Simulation summary

crystal, symmetry, case, theory, result
NaAg₇(P₂O₇)₄, #5, -, DFT-r2SCAN, largest local moment 0.44 Bohr magnetons; magnetization 0.00 T
Hf₆PtAl₂, #189, (112̄1) facet, the study of adsorption in HSE06 (starting from r2SCAN's structures), O adsorption energy (HSE06) -3.57 eV
SrBi3, Pm-3m, (110) surface, DFT-PBEsol, work function 3.81 eV
CuPtPSe₂, #36, -, DFT-HSE06, calculated energy gap 0.14 eV